With HSE06-D3(BJ)//r²SCAN+rVV10, we obtain for the reaction O-AlMe(OiPr)* + O3 → O-AlMe(OCMe2-OOOH)* (oxidant's insertion; following O-H* + AlMe2(OiPr) → O-AlMe(OiPr)* + CH4; the grafted Al is bonded to one O and one OH of the surface) on hydroxylated α-Al2O3 substrate, (0001) face, bridging OH site density 15.3 nm⁻² (surface cell area 1.37 nm²) (remark: not checked against measurements; an electron probably moves on adsorption; its electronic state is in doubt; the surface has already gained unpaired spins) an adsorption energy prior to reaction, negative for binding of -1.06 eV.
With HSE06 on r²SCAN geometries, we obtain for an O atom (neighbours Ga at 1.97 Å (which has 5 O), In at 2.24 Å (4 O), In at 2.24 Å (6 O), In at 2.28 Å (5 O); 2.61 Å from the defect) at an O vacancy (charge 0; the missing O was bonded to 3 In and 1 Ga; nearest metals In at 1.7 Å, In at 2.0 Å, Ga at 2.4 Å, In at 2.7 Å and In at 3.6 Å) in amorphous In-Ga oxide (In:Ga = 3:1) (remark: such values missed their lab check; a learned potential made the glass) an electric quadrupole coupling constant C_Q of the O-17 nucleus of -1.36 MHz and a ηQ of 0.77.
Calculations on the O–vacancy complex (O_i–V_Al) in Al3Ni (Pnma, orthorhombic) (aluminum vacancy on the 8d site) with r2SCAN meta-GGA (remark: not checked against measurements; a lower pair with a displaced host atom isn't counted; only metastable, as the same atoms are lower as a pair) yield a relative formation energy of O (most stable site = 0) under extreme Al-rich conditions, at which a native defect forms at no energy cost of 2.68 eV, a relative formation energy of O (most stable site = 0) under extreme Ni-rich conditions, at which a native defect forms at no energy cost of 1.11 eV and a formation energy relative to the most stable O site, at the midpoint of the chemical potential range of 1.43 eV.
With DD-PBE0 on HSE06 geometries, we obtain for the Al–Al complex (Al_Y–Al_Y) in cubic yttrium(III) oxide (charge -1, spin 1/2, on the Y site with 6 O at a mean 2.28 Å and the Y site with 6 O at a mean 2.28 Å, about C1 symmetry, nucleus: Al with 4 O at 1.81 to 1.89 Å, part of the defect, 6.27 Å from the atom with the most spin) (remark: the isotropic part lacks core polarization) an isotropic ²⁷Al HFCC of 0.34 MHz and a b(²⁷Al) = (A∥ − A_iso)/2 of 0.05 MHz.
Calculations on the aqueous cleavage of the Si-O bond of Si(OSi(OH)3)2(OH)-OSi(OH)3 (a cluster model of SiO2) by H3PO4 (3 additional explicit water molecules, 1 M etchant, associative mechanism) with ωB97M-V/C-PCM//B3LYP-D4 (remark: this method missed its lab check) yield a complexation free energy at 25 °C (reactant complex minus separated reactants) of 3.2 kJ mol⁻¹, a ΔG of TS1 for Si-O bond formation at 25 °C with respect to the separate reactants of 69.4 kJ mol⁻¹, a G_rel of the 1st intermediate (adduct, T = 25 °C, referenced to separated reactants) of 60.7 kJ mol⁻¹, a Gibbs energy ΔG of transition state 2 (transfer of hydrogen) relative to the infinitely separated reactants at 25 °C of 62.3 kJ mol⁻¹, a ΔG(separated reactants → adduct Int2) at 25 °C of 50.4 kJ mol⁻¹ and a Gibbs free energy of TS3 (Si-O bond cleavage) relative to the separated reactants at 25 °C of 52.9 kJ mol⁻¹.
Calculations on the etch step Cl2(g) → Cl (on 1 As) + Cl (on 1 In) (Cl2 breaking its Cl-Cl bond) on InAs(110) (clean surface) (1.57 nm² supercell) with r²SCAN+rVV10 (remark: its k-points omit Γ, so the gap may be too wide) yield a position of the slab's highest filled level prior to reaction, with the vacuum level set to zero of -5.40 eV and a LUMO level of the slab before the etch step (E_vac = 0) of -3.72 eV.
With RPBE on r²SCAN geometries, we obtain for a Ga dopant on a Si site (Ga_Si) in Ti3SiC2 (titanium silicocarbide) (P63/mmc, hexagonal) (remark: not checked against measurements) a defect formation energy of dissolved Ga, chemical potentials fixed by bulk Ga and bulk Si of 0.05 eV.
Calculations on a Si dangling bond (backed by three Si) with added F near the interface of HfSiO4 on Si(001) (0.6 Å into the Si from interface 2, the lower (001) face of Si against HfSiO4) with HSE06 hybrid DFT (remark: one site in one model; the site was built around H, so may be tight; a lower structure may be missing; not checked against measurements) yield an energy gained on binding F from an interstitial site 8.0 Å deep in the Si (positive if bound), with EF at the Si valence-band maximum of 2.40 eV, a F binding energy referenced to an interstitial site 8.0 Å inside the Si (Fermi level at the center of the Si bandgap, positive if favorable) of 3.05 eV and a binding energy with respect to the fluorine interstitial 8.0 Å deep in the silicon (positive when bound) for a Fermi level at the silicon conduction band edge of 2.76 eV.
With r²SCAN+rVV10, we obtain for the reaction ZnEt2 → ZnEt* + Et* (dissociative adsorption) on bare rutile TiO2(110) (1.15 nm² cell) (remark: sensitive to the slab's thickness) a product-state bond length of the newly formed Zn–O bond of 1.94 angstrom and a product-state bond length of the newly formed C–Ti bond of 2.07 angstrom.
Calculations on an open step edge running parallel to [11-2] on Ti-terminated (111) terraces of TiN (titanium mononitride) (Fm-3m, cubic) (step one layer high on the unreconstructed (7 11 9) vicinal surface (terrace width 13.4 Å), edge termination ranked second in PBEsol energy at midway μ, least-coordinated atom Ti, 2-fold, same composition as bulk and terraces) with RPBE on rescaled PBEsol geometries (remark: such dipoles came out smaller than the few measured ones) yield a step-edge dipole p_step per unit cell along the step (positive if the work function drops) of 1.059 D.
With LAK on r²SCAN geometries, we obtain for an In atom (bonded to 6 O at 2.18 to 2.24 Å) in amorphous InGaZnO_x (In/Ga/Zn molar ratio 2/1/3) (defect-free, melt-quenched sample 4) (remark: such values missed their lab check, which had only other elements; a learned potential made the glass; the sign means little, as η is near 1) a C_Q(¹¹⁵In) of -129 MHz.
With PBE0-D3(BJ)//ωB97X-D3(BJ), we obtain for the gas-phase dissociative electron attachment e⁻ + SeMePh → SeMe⁻ + Ph (remark: not checked against measurements) a thermodynamic threshold energy at 0 K of 1.48 eV.